Simulation summary

| Crystal | Symmetry | System | Method | Remark | Result |
|---|---|---|---|---|---|
| monoclinic ZrO2 | P21/c | C on O's site next to Ca on Zr's site, charge -1, spin 1/2, on the O site with 3 Zr at a mean 2.09 Å, about C1 symmetry, nucleus: Zr with 6 O at 2.05 to 2.31 Å and 1 C at 2.25 Å, 2.25 Å from the atom with the most spin | PBEsol on HSE06 geometries | the isotropic part is numerically unsure by about 3 MHz; the isotropic part lacks core polarization | isotropic ⁹¹Zr hyperfine coupling a 8.23 MHz |
| Si2CN4 | #41 | Pd(i) | DD-RSH-CAM | a lower state may be missing; the carriers may be the host's own; a charge may not be stable; this method missed its lab check | lowest stable charge -4 e |
| clean GaAs(001)-c(4×4)α surface | - | reaction Ga(C2H5)3(g) → Ga(C2H5)2* + C2H5* (dissociative adsorption; Ga(C2H5)2 goes to the As atom and C2H5 to the Ga atom) at the two atoms of one dimer (bare Ga and bare As), the dimer is the middle one of its block, 1.28 nm² cell | r2SCAN+rVV10 | not checked against measurements | adsorption energy before reaction (negative if bound) -0.93 eV; reaction energy (from the separated reactants to the product) -1.60 eV |
| Ru(0001)-(2×2) with 0.25 ML of O in hcp sites | - | Zn atom (bonded to 2 C, and to Ru of the surface) of intact adsorbed ZnMe2, coverage 0.99 per nm² | PBEsol ΔSCF on r2SCAN+rVV10 geometries | its lab check passed, but had no case like this; its calibration, in a metal, may not carry over; at best metastable, as a reacted form is lower | core-level Zn 2p3/2 binding energy (from the Fermi level, calibrated to one measured line) 1021.23 eV |
| fluorinated m-ZrO2(-111) with 18.0 F/nm² | - | reaction Zr(hfac)3* + F* → Zr vacancy + ZrF(hfac)3(g) at a top Zr atom (originally bonded to 6 F; already out on the surface, 6.4 Å from its lattice site), in a rebuilt form of the surface, 1.33 nm² cell | HSE06-D3(BJ)//r2SCAN+rVV10 | not checked against measurements; crowded by its periodic images; the surface has many rebuilt forms, and lower ones may exist; the surface is metastable, as it has a lower form | desorption energy of the etch product 2.92 eV |
| a Si dangling bond (backed by three N) with P in place of the Si near the interface of Si3N4 on the polar faces of Al0.25Ga0.75N | - | 1.0 Å into the amorphous Si3N4 from interface 2, the N face, (000-1), of Al0.25Ga0.75N against Si3N4 | HSE06 | one site in one model; not checked against measurements | passivation reaction energy (negative if exothermic) exchanging atoms with black P and Si (Fermi level at mid-gap of Al0.25Ga0.75N) 2.09 eV |
| β-PbF2(111) | - | reaction PbBr2* → Pb vacancy + PbBr2(g) at a top Pb atom (originally bonded to 7 F), 1.35 nm² cell | r2SCAN+rVV10 | not checked against measurements; may include a rearrangement of the surface; the vacancy's form may be peculiar to r2SCAN+rVV10 | desorption energy of the etch product 2.95 eV |
| single In adatom, θ-TaN(0001) with full NH coverage in place of the next N | - | - | transition-state theory on rev-vdW-DF2 | the same calculation in r2SCAN+rVV10 missed its lab check on barriers; an idealized termination; only a scale, as the barrier is under 3 kT | rate per path of hopping in the easiest direction (250 °C) 2.2e+11 s⁻¹; rate per path of hopping in the easiest direction (400 °C) 3.6e+11 s⁻¹ |